Computed values

compound  symmetry  case  theory  remark  μe in the photodiode [cm²/(V s)]  hole mobility in the photodiode [cm²/(V s)]
GaBiYSbO7  Ima2  wavelength: 248, thickness: 2000, diameter: 50, bias: 3, gap: HSE06, bands: semilocal  AMSET (on r2SCAN's bands)  -  23.0  4.5
InZnCsAs2  I-4m2  -  AMSET (on HSE06's bands)  -  66.5  19.6
MgBi2O2F4  P2_1/c  wavelength: 248, thickness: 2000, diameter: 80, bias: 5, gap: HSE06, bands: semilocal  AMSET (on r2SCAN's bands)  -  12.0  0.4
CeBaN2  P6_3/mmc  -  AMSET (on HSE06's bands)  -  94.3  45.3
InSbSe  P2/m  wavelength: 980, thickness: 1000, diameter: 20, bias: 1, gap: HSE06, bands: semilocal  AMSET (on r2SCAN's bands)  -  327.3  22.5
AlGaZnGeAs4  I-4  wavelength: 630, thickness: 500, diameter: 5, bias: 0, gap: HSE06, bands: semilocal  AMSET (on r2SCAN's bands)  -  1182.2  354.0
Se2S  C2  wavelength: 405, thickness: 500, diameter: 20, bias: 1.2, gap: HSE06, bands: semilocal  AMSET (on r2SCAN's bands)  -  94.1  45.7
GaYLuSbO7  Imma  wavelength: 248, thickness: 2000, diameter: 50, bias: 3, gap: HSE06, bands: semilocal  AMSET (on r2SCAN's bands)  -  64.5  8.7
Y2CS  P63/mmc  wavelength: 850, thickness: 600, diameter: 5, bias: 1.2, gap: HSE06, bands: hse06  AMSET (on HSE06's bands)  -  256.4  108.2
orthorhombic LaInO3  Pnma  wavelength: 213, thickness: 1200, diameter: 40, bias: 3, gap: HSE06, bands: semilocal  AMSET (on r2SCAN's bands)  -  49.9  10.7
BiMgO3  R3  wavelength: 430, thickness: 400, diameter: 20, bias: 0.8, gap: HSE06, bands: semilocal  AMSET (on r2SCAN's bands)  -  6.9  6.6
3R-CuYO2  -  -  AMSET (on r2SCAN's bands)  -  38.4  3.7
ZnKAs  P6_3/mmc  wavelength: 630, thickness: 600, diameter: 10, bias: 0.5, gap: HSE06, bands: semilocal  AMSET (on r2SCAN's bands)  -  573.6  118.8
GaCdSbS  Pmn2_1  wavelength: 530, thickness: 600, diameter: 10, bias: 0.5, gap: HSE06, bands: semilocal, shift: 0.37  AMSET (on r2SCAN's bands)  with an input set by hand  1449.0  244.4
In3Al2BiSb4  R3m  wavelength: 980, thickness: 1000, diameter: 20, bias: 1, gap: HSE06, bands: hse06  AMSET (on HSE06's bands)  -  12497  899.2
perovskite strontium hafnium sulfide  -  wavelength: 546, thickness: 2000, diameter: 80, bias: 5, gap: HSE06, bands: semilocal  AMSET (on r2SCAN's bands)  -  31.1  24.6
Ba7SrBi4Al4O24  P-43m  wavelength: 580, thickness: 500, diameter: 5, bias: 0, gap: HSE06, bands: semilocal, shift: -0.04  AMSET (on r2SCAN's bands)  with an input set by hand  360.2  9.0
m-hafnium dioxide  -  wavelength: 208, thickness: 1200, diameter: 40, bias: 3, gap: HSE06, bands: semilocal  AMSET (on r2SCAN's bands)  -  23.2  10.5